compound	functional	remark	result
amorphous Hf-Sc-Si-Al-O-N (cation ratio Hf:Sc:Si:Al = 58:23:14:5, N/(N+O) = 0.5)	r²SCAN+rVV10	a learned potential made the glass; this method failed its lab check; its conductivities tend to be low	AF thermal conductivity at 100 K 0.361 W/m·K; AF thermal conductivity at 150 K 0.505 W/m·K; AF thermal conductivity at 200 K 0.618 W/m·K; AF thermal conductivity at 250 K 0.702 W/m·K; AF thermal conductivity at 400 K 0.844 W/m·K; AF thermal conductivity at 500 K 0.889 W/m·K
amorphous Zr67Hf33 oxide	r²SCAN+rVV10	a learned potential made the glass; this method failed its lab check; its conductivities tend to be low	AF thermal conductivity at 100 K 0.462 W/m·K; AF thermal conductivity at 150 K 0.658 W/m·K; AF thermal conductivity at 200 K 0.802 W/m·K; AF thermal conductivity at 250 K 0.904 W/m·K; AF thermal conductivity at 400 K 1.06 W/m·K; AF thermal conductivity at 500 K 1.11 W/m·K
amorphous Ge8P7Se54S31	r²SCAN+rVV10	a learned potential made the glass; this method failed its lab check; its conductivities tend to be low	AF thermal conductivity at 600 K 0.128 W/m·K
amorphous La47Hf30Al23 oxide	r²SCAN+rVV10	a learned potential made the glass; this method failed its lab check; its conductivities tend to be low	AF thermal conductivity at 600 K 0.852 W/m·K
amorphous AlTaOx (Al:Ta = 72:28)	r²SCAN+rVV10	a learned potential made the glass; this method failed its lab check; its conductivities tend to be low	AF thermal conductivity at 600 K 1.14 W/m·K
amorphous Ge–Te–S (8 at.% Ge, 27 at.% Te and 65 at.% S)	r²SCAN+rVV10	a learned potential made the glass; this method failed its lab check; its conductivities tend to be low	AF thermal conductivity at 100 K 0.126 W/m·K; AF thermal conductivity at 150 K 0.133 W/m·K; AF thermal conductivity at 200 K 0.136 W/m·K; AF thermal conductivity at 250 K 0.138 W/m·K; AF thermal conductivity at 400 K 0.140 W/m·K; AF thermal conductivity at 500 K 0.141 W/m·K
amorphous Si-Y-O-N (cation ratio Si:Y = 61:39, N/(N+O) = 0.57)	r²SCAN+rVV10	a learned potential made the glass; this method failed its lab check; its conductivities tend to be low	AF thermal conductivity at 600 K 1.02 W/m·K
amorphous (Zr₀.₆₄Hf₀.₃₆)O₂	r²SCAN+rVV10	a learned potential made the glass; this method failed its lab check; its conductivities tend to be low	AF thermal conductivity at 100 K 0.445 W/m·K; AF thermal conductivity at 150 K 0.638 W/m·K; AF thermal conductivity at 200 K 0.779 W/m·K; AF thermal conductivity at 250 K 0.878 W/m·K; AF thermal conductivity at 400 K 1.04 W/m·K; AF thermal conductivity at 500 K 1.08 W/m·K